DFT results

compound & symmetry & system & functional & Mn²⁺ emission energy (r2SCAN+U) [eV] \\
\hline
trigonal Zn$_2$CaF$_6$ & P-31m, trigonal & ion: Mn2+, site: Ca & r2SCAN+U, scaled to measurement & 2.329 \\